* isolated Rb⁰–Ba⁰ atom pair, lowest electronic state found, classical scattering by the repulsive part of the potential, Rb striking Ba at rest, by laboratory energy: scalar-relativistic r²SCAN (remark: not checked against measurements) nuclear stopping cross section (at 162 eV) 468 eV Å², nuclear stopping cross section (at 487 eV) 832 eV Å², nuclear stopping cross section (at 1622 eV) 1450 eV Å², nuclear stopping cross section (at 4867 eV) 2300 eV Å²
* gas-phase reaction Al(CH3CH(CH2)CH3)2(N(CH3)2) → Al(CH3CH(CH2)CH2)(CH3CH(CH2)CH3) + HN(CH3)2: PBE0-D3(BJ) magnitude of the transition state's imaginary frequency 1448 cm-1, C-H distance in the transition state (breaking bond) 1.476 Å, Al-N distance in the transition state (breaking bond) 1.933 Å, N-H distance in the transition state (forming bond) 1.31 Å
* gas-phase ion-pair formation e⁻ + Ir(hfac)(C2H4)2 → Ir(hfac)(C2H4)⁻ + C2H4⁺ + e⁻, hfac: hexafluoroacetylacetonato: ωB97M-V//ωB97X-D3(BJ) (remark: not checked against measurements) thermochemical threshold energy at 0 K 10.62 eV
* CH3F adsorbed on the Ru(0001)(2×2)-O surface with O in hcp hollows at 1/4 ML, coverage 0.99 per nm², intact: vdW-DF2 (remark: not checked against measurements) adsorption energy (negative if bound) -0.44 eV
* zinc-blende SiGe (F-43m), C on Si's site next to a vacancy of Si, an ordered alloy, charge -1, spin 1/2, about Cs symmetry, nucleus: Si with 4 Ge at 2.39 to 2.45 Å, 2.42 Å from the atom with the most spin, mean of 2 alike: DD-PBE0 on HSE06 geometries (remark: the ground state is unsure; may be spin-contaminated; the isotropic part lacks core polarization) isotropic ²⁹Si hyperfine coupling a -11.1 MHz, axial ²⁹Si hyperfine coupling b (A∥ = a + 2b) -2.50 MHz
* reaction Al(dmap)(CH3)* → Al(CH3)* + dmap* on Al/Ni-terminated NiAl(110), dmap: 1-dimethylamino-2-propoxide: rev-vdW-DF2 (remark: this method puts whole depositions too far uphill) reaction energy (each species adsorbed separately) 0.76 eV
* α-Al2O3, Al-site Ba (Ba_Al), charge -1, Ba relaxed off the site, no free-carrier scattering, 1e20 defects/cm³, averaged over directions: HSE06 (partly with r²SCAN force constants) + T-matrix and Boltzmann transport (remark: the same calculation in r2SCAN missed its lab check on dopants that give free carriers) lattice thermal conductivity at 300 K (with only the defect's mass change) 28.0 W/(m K)
* α-cristobalite SiO2(101) with 4.9 single silanols per nm², band of the antisymmetric Mo-Cl stretch of Cl bonded to Mo (one mode per cell) at the reacting site after the step O-MoCl4* + NH3 → O-MoCl3(NH2)* + HCl (earlier: MoCl5 binds at O-H and loses Cl as HCl), 1.6 nm² cell: DFT-PBEsol (remark: not checked against measurements; the product may have lower forms) infrared intensity (per cell, field normal to the surface) 0.4 km/mol